Formula	Symmetry	System	Method	Remark	Formation enthalpy [eV]
WAlN$_{2}$	P3m1, trigonal	neutral Al monovacancy (site 1 of 2), 32-atom cell, from the pure elements	optB86b-vdW	doubtful: it includes the strain energy of another functional's geometry	5.5
TaNb4C5	R-3m	neutral Ta-on-Nb antisite (site 1 of 2), 40-atom cell, from the pure elements	MACE-MPA-0 (machine-learned potential)	-	-0.2
BaMgCu	P4/nmm, tetragonal	neutral Cu monovacancy, 24-atom cell, from the pure elements	DFT (r2SCAN)	-	0.3
Rh7Ni	Fm-3m	neutral Rh vacancy (next to 2 Ni and 10 Rh), 32-atom cell, Ni-rich	OFR2	doubtful: it includes the strain energy of another functional's geometry	1.9
TaWGeSi$_{3}$	P4mm, tetragonal	neutral Si antisite on the Ge site, 24-atom cell, from the pure elements	hybrid DFT (HSE06)	doubtful: it includes the strain energy of another functional's geometry	-0.5
In$_{5}$GaTeSe$_{5}$	-	neutral In monovacancy (site 3 of 5) in a sheet, 36-atom cell, from the pure elements	r2SCAN+SOC	doubtful: it includes the strain energy of another functional's geometry	2.7
Mo$_{2}$Ir$_{3}$B$_{5}$	Imm2, orthorhombic	neutral B monovacancy (site 1 of 3), 50-atom cell, from the pure elements	PET-OMat-S (machine-learned potential)	-	1.3
Nb5MoSn2	P-4m2	neutral Nb vacancy (site 1 of 2), 32-atom cell, from the pure elements	DFT-PBEsol	-	2.8